Formula, Symmetry, Theory, Result
intermetallic Zr3Pd12In, P4/mmm, DFT-r2SCAN, real part ε_1 of the complex permittivity for 633 nm light 21; imaginary part of the dielectric function at 633 nm 43
intermetallic Fe2Pt9Au, P4/mmm, DFT-r2SCAN, formation energy from the elements -0.20 eV/atom
SrNi2GeN, Cmcm, DFT-r2SCAN, magnetisation μ_0M 0.16 T; spin polarization ratio at the Fermi level -3 %
La4SnAsS2, P2/m, r²SCAN+rVV10, Fermi-level DOS projected onto S 3p orbitals (per eV per S atom) 0.052